formula  symmetry  functional  result
K2CaSnBr6  R3, no. 146  r2SCAN+rVV10  VBM-referenced center of mass of the occupied Br 4p partial DOS -1.95 eV
GaTi2V2Se8  Imm2, no. 44  r2SCAN meta-GGA  VBM-referenced center of mass of the occupied V 3d partial DOS -1.67 eV; per-atom electron population of the occupied Se(4p) states 4.5; VBM-referenced center of mass of the occupied Se 4p partial DOS -3.02 eV